Calculated properties

compound & space group & case & method & remark & result \\
\hline
molybdenum & Im-3m & interstitial N paired with Mg substituting for Mo, 108-site supercell, 3.51 Å apart, sharing 2 host neighbours, N beside 6 Mo & RPBE on rescaled r2SCAN geometries & not checked against measurements; the interaction reaches far, so further shells and periodic images may matter & binding energy (positive if they attract) 0.232 eV \\
aluminum & Fm-3m & pair of N atoms occupying interstitial sites, 108-site supercell, 3.20 Å apart, sharing no host neighbours, each N beside 4 Al & PBEsol on rescaled r2SCAN geometries & not checked against measurements; the interaction reaches far, so further shells and periodic images may matter & binding energy (positive if they attract) 0.131 eV \\
one Hf atom on a free-standing graphene membrane with a F-terminated nanopore made by removing one six-membered ring, with 6 rim atoms bearing one F each & - & - & HSE06+rVV10 on r2SCAN+rVV10 geometries & the same calculation in r2SCAN+rVV10 missed its lab check; a lower state that displaces an atom of the sheet isn't counted & binding energy (at its deepest site, against the free atom, positive if bound) 1.98 eV; energy relative to an adatom on the pristine sheet (at its deepest site) -0.35 eV \\
single Ca atom on S-deficient freestanding monolayer 1T-SnS$_2$, with a closest pair of S atoms removed from the top and bottom surfaces & - & - & r2SCAN+rVV10 & this method missed its lab check & binding energy (at its deepest site, against the free atom, positive if bound) 4.85 eV; energy relative to bulk Ca (at its deepest site) -2.62 eV; energy relative to an adatom on the pristine sheet (at its deepest site) -0.75 eV \\
Ru & P63/mmc & W-O pair (W on Ru's site and interstitial O), 96-site supercell, 2.81 Å apart, sharing 3 host neighbours, O beside 4 Ru & r²SCAN & not checked against measurements; the interaction reaches far, so further shells and periodic images may matter & binding energy (positive if they attract) -0.102 eV \\
isolated Ta atom on a suspended pristine 1T-PtS$_2$ monolayer & - & - & RPBE on r2SCAN+rVV10 geometries & the same calculation in r2SCAN+rVV10 missed its lab check; may not be converged; at its deepest site the atom has taken the place of one Pt, which it pushed off & binding energy (at its deepest site, against the free atom, positive if bound) 7.13 eV \\
free-standing monolayer 1H-MoS$_2$ at 4% biaxial tension with two S vacancies, one in each face and as close as possible, plus one adsorbed Ta atom & - & - & rev-vdW-DF2 on r2SCAN+rVV10 geometries & the same calculation in r2SCAN+rVV10 missed its lab check & binding energy (at its deepest site, against the free atom, positive if bound) 7.29 eV; energy relative to the free atom (at the transition state for passing through) -5.48 eV; energy relative to an adatom on the pristine sheet (at its deepest site) -3.61 eV; energy relative to an adatom on the pristine sheet (at the transition state for passing through) -1.79 eV \\
iridium & Fm-3m & Cu_Ir–O_Ir pair (with O off-center), 108-site supercell & RPBE on rescaled r2SCAN geometries & the same calculation in r2SCAN missed its lab check on indium's pairs in Cu and Ag; may include binding to the vacancy beside O & binding energy (of the most stable configuration found, positive if they attract) 0.200 eV \\